Calculated properties

Within DFT-LDA, AuSnSb [P3m1] (at 6 GPa) is found to have a DOS within ~0.2 eV of E_F of 0.396 states/eV per atom and a ⟨v_F⟩ of 11.95 10⁵ m/s.

Within r2SCAN meta-GGA, LiTiPtTl [F-43m] is found to have a formation energy from the elements of -0.52 eV/atom.